triclinic CrTiO₃ (space group P1̄, No. 2) by r2SCAN+U => maximum local magnetic moment 2.44 μB, magnetisation μ0M 0.00 T, energetic preference for ferromagnetism over the lowest-lying alternative ordering -14 meV per magnetic atom